Calculated properties

| Compound | System | Theory | Remark | Activation barrier (from the adsorbed state) [eV] | Transition-state energy (relative to the separated reactants) [eV] | Reverse barrier (from the adsorbed products) [eV] | Overall barrier (largest rise from any state to a later one, desorption included) [eV] |
|---|---|---|---|---|---|---|---|
| α-cristobalite SiO2(101) with 4.9 F per nm² | ligand transfer F* + SOCl2 → Cl* + SOFCl, which hands Cl to a top Si atom (originally bonded to 3 O and 1 F), 1.63 nm² cell | rev-vdW-DF2//r²SCAN+rVV10 | r2SCAN+rVV10 missed its lab check on barriers | 2.24 | 1.95 | 1.61 | 2.24 |